{"compound": "NiSi", "space_group": "Pnma", "system": "free-standing 3 nm thick (010) film, 18 atomic layers, with 3.5 N atoms/nm² adsorbed in an ordered layer on the top face", "method": "DFT (r2SCAN)", "remark": "not checked against measurements", "adsorption energy per N atom relative to ½ N2 (negative = bound, no ZPE) [eV]": -1.14}
{"compound": "amorphous phase of Y2Si2O7", "system": "one Ne atom, energetically preferred site in one glass model, centered 2.56 Å from the nearest atom of the unperturbed network, closest approach Ne–O at 2.64 Å", "method": "PBE0-D3(BJ) on r2SCAN+rVV10 geometries", "remark": "not checked against measurements; a learned potential made the glass", "E_sol (vs. free gas, < 0 if bound) [eV]": 0.11}
{"compound": "a-In-Ga-O (cation ratio In:Ga = 2:1)", "system": "O atom (bonded to 1 In and 2 Ga at 1.82 to 2.20 Å), quenched structure 7, no defects", "method": "r2SCAN with semicore states", "remark": "such values missed their lab check; a learned potential made the glass", "C_Q(¹⁷O) [MHz]": 4.84}
{"compound": "beta-Ga2O3", "space_group": "C2/m", "system": "Ir on Ga's site, on the Ga site with 6 O neighbours at a mean 2.00 Å, net spin 1 μB at charge +1 and 0 μB at charge 0", "method": "r2SCAN + one-dimensional multiphonon theory with HSE06 coupling", "remark": "other routes probably dominate; such values missed their lab check badly, and real capture can be far faster", "σ_n (direct multiphonon, 300 K, q = +1) [cm²]": 1.7e-17}
{"compound": "hexagonal niobium silicide (NbSi2)", "space_group": "P6222", "system": "cobalt diffusion via vacancies, substitutional on the Si site, paired with V_Si", "method": "PBEsol on r2SCAN geometries", "magnetic moment of Co in the lowest-energy state [Bohr magnetons]": 0.38}
{"compound": "wurtzite GaN", "space_group": "P63mc", "system": "Ca on Ga's site next to Cd on Ga's site, charge +1, spin 3/2, about C1 symmetry", "method": "DD-PBE0 on HSE06 geometries", "remark": "a state with opposed spins is lower; the ground state is unsure", "spin population summed over all Ca atoms [electrons]": 0.07, "spin population summed over all Cd atoms [electrons]": 0.06, "spin population summed over all Ga atoms [electrons]": -0.06, "spin population summed over all N atoms [electrons]": 2.93}
{"compound": "the reaction Hf(CH3O)(MeCp)2(NH)* → Hf(MeCp)2(NH)* + CH3O* on Hf/N-terminated HfN(100)", "method": "RPBE//rev-vdW-DF2", "remark": "this method puts whole depositions too far uphill; an adsorbate's ring lies on the surface, and has nearly left its metal", "energy of reaction with all species adsorbed separately [eV]": -0.43}
{"compound": "diamond cubic Si", "space_group": "Fd-3m", "system": "nearest-neighbor O_{i}–Se_{Si} pair, charge +1, spin 1/2, about Cs symmetry, nucleus: Si with 1 O at 1.60 Å, 2 Si at 2.32 Å and 1 Se at 2.44 Å, 4.09 Å from the atom with the most spin", "method": "hybrid DFT (HSE06)", "remark": "probably depends on the cell's size; the isotropic part lacks core polarization", "²⁹Si isotropic hyperfine coupling constant [MHz]": -12.9, "anisotropic ²⁹Si hyperfine constant b (A∥ = a + 2b) [MHz]": -5.82}
{"compound": "porous organosilicate glass (SiCOH) with two methyl groups to three Si (modelled as Si27C18O45H54)", "system": "one NO molecule, at one cell's bottleneck, centred 2.99 Å from the nearest atom of the undisturbed glass, closest contact N to H 2.86 Å", "method": "transition-state theory on r2SCAN+rVV10", "remark": "not checked against measurements; the glass is a bond-switching model; the search can miss sites where the gas takes an electron or reacts; a lower path may be missing; the top is approximate, as no saddle converged; uncertain by an order of magnitude or more; a real film may be far more permeable", "log₁₀ gas permeability in mol·m/(m²·s·Pa), that cell, dilute limit, 25 °C": -11.7, "log₁₀ gas permeability in mol·m/(m²·s·Pa), that cell, dilute limit, 200 °C": -12.1, "log₁₀ gas permeability in mol·m/(m²·s·Pa), that cell, dilute limit, 400 °C": -12.3}
{"compound": "ferroelectric o-phase (Pca21) Hf0.5Zr0.5O2 (001) layer between two grounded Ti-terminated TiN (111) contacts", "system": "8 cation planes thick, ordered alloy, rock-salt TiN strained to fit the film, abrupt single-domain model, polarization counted from cubic fluorite, with Al in place of the metal of the electrode's first plane at its top interface, polarized away from the top interface, planes counted from the interface that the polarization points away from", "method": "r2SCAN+rVV10", "remark": "not checked against measurements; the film became distorted at an interface", "cation ⟨q_Bader⟩ in cation layer 1 [e]": 2.33, "cation ⟨q_Bader⟩ in cation layer 2 [e]": 2.67, "cation ⟨q_Bader⟩ in cation layer 3 [e]": 2.67, "cation ⟨q_Bader⟩ in cation layer 4 [e]": 2.67, "cation ⟨q_Bader⟩ in cation layer 5 [e]": 2.67, "cation ⟨q_Bader⟩ in cation layer 6 [e]": 2.63}
{"compound": "bare Mo(110) surface", "system": "C atom (bonded to 2 C and Co, and to Mo of the surface) of intact adsorbed dicobalt hexacarbonyl tert-butylacetylene, adsorbate coverage of 0.65 per nm²", "method": "r2SCAN on r2SCAN+rVV10 geometries", "remark": "partly dissociated, with a bond stretched by over 18%", "Bader charge on C in the ground state [e]": -0.33, "QTAIM charge of C in the presence of the core hole, including the hole's charge [e]": -1.16, "core-hole-induced increase in the adsorbate's Bader electron count (overestimates CT)": 0.95}
{"compound": "monoclinic ZrO2", "space_group": "P21/c", "system": "Cr on Zr's site, charge +1, spin 1/2, about C1 symmetry, nucleus: O with 1 Cr at 1.84 Å and 2 Zr at 2.11 to 2.13 Å, 1.84 Å from the atom with the most spin", "method": "r2SCAN on HSE06 geometries", "remark": "in a test radical the isotropic part was over 25% off the all-electron value", "Fermi contact hyperfine coupling a_iso of ¹⁷O [MHz]": 2.55, "¹⁷O anisotropic hfi parameter (A∥ − a)/2 [MHz]": -5.42}
{"compound": "α-cristobalite SiO2(101) with 4.9 single silanols per nm²", "system": "band of the bend of OH bonded to Si (the lower in wavenumber of 2 such; one mode per cell) at the reacting site after the step O-HfI3* + H2S → O-HfI2(SH)* + HI (earlier: HfI4 binds at O-H and loses I as HI), 1.6 nm² cell", "method": "DFT-PBEsol", "remark": "not checked against measurements; the product may have lower forms; rough, from few k-points", "infrared intensity per cell, sum of the two in-plane polarizations [km/mol]": 15}
{"compound": "amorphous InGaZnO_x (In/Ga/Zn molar ratio 2/3/1)", "system": "O atom (bonded to 2 In and 2 Zn; 3.60 Å from the defect) at an O vacancy (charge 0; the missing O was bonded to 1 In, 1 Ga and 2 Zn; nearest metals Ga at 1.3 Å, Zn at 1.8 Å, Zn at 1.9 Å, In at 2.4 Å and In at 3.3 Å)", "method": "DFT (r2SCAN)", "remark": "not checked against measurements; a learned potential made the glass; with the core hole its sign may differ", "initial-state ΔBE(O 1s) vs. the O mean in the defect-free film [eV]": -0.32, "defect-induced initial-state shift in the O 1s binding energy of the same atom [eV]": 0.03}
{"compound": "β-Si3N4(10-10) with 4.5 NH2 and 4.5 NH per nm²", "system": "F atom (bonded to W; one of 6 alike) of intact adsorbed WF6, coverage 0.76 per nm²", "method": "r2SCAN on r2SCAN+rVV10 geometries", "remark": "a bond of the surface opens; less sure, as electrons probably drifted into a level that the hole pulls down", "QTAIM charge of F in the presence of the core hole, including the hole's charge [e]": 0.04, "core-hole-induced increase in the adsorbate's Bader electron count (overestimates CT)": 0.30}
{"compound": "zinc blende GaAs", "system": "nearest-neighbor V_{As}–Sn_{Ga} pair, μ_tot(q = 0) = 0 μB, μ_tot(q = -1) = 1 μB", "method": "r2SCAN + one-dimensional multiphonon theory with HSE06 coupling", "remark": "the same atoms are lower as another defect; such values missed their lab check badly, and real capture can be far faster", "σ_n (direct multiphonon, 300 K, q = 0) [cm²]": 2.1e-16}